* V6N (vanadium nitride) in P-31m: r²SCAN-L volume 12.5 Å³/atom
* TaSi (tantalum silicide) in I4_1md: HISS (remark: without LO-TO splitting) highest zone-center phonon frequency 399 cm-1
* MgPt2In intermetallic in Cmcm: HISS calculated band gap 0.00 eV
* C3Si2 in I41/amd: r2SCAN meta-GGA volume 9.3 Å³/atom